Task: estimate the PBEsol on HSE06 geometries result for a defect pair of gallium on a lattice site and a silicon vacancy (GaSi–VSi) in elemental silicon (charge -1, spin 1, about C3v symmetry, nucleus: Si with 3 Si at 2.37 Å, with the most spin, mean of 3 alike) (remark: the isotropic part lacks core polarization).
Answer: isotropic ²⁹Si hyperfine parameter A_iso -191 MHz and ²⁹Si anisotropic HFCC A_aniso (A∥ = A_iso + 2A_aniso) -14.4 MHz